Simulation summary

Calculations on Cu_i-Ba_Hf in monoclinic HfO2 (charge +1, spin 1, about C1 symmetry, nucleus: Cu with 4 O at 1.90 to 1.93 Å and 2 Hf at 2.55 to 2.56 Å, part of the defect and with the most spin) with HSE06 (remark: transition-metal guests' couplings missed their lab check; the orbital term is left out, and may be large) yield a ⁶³Cu anisotropic hyperfine constant b (A∥ = a + 2b) of -128 MHz.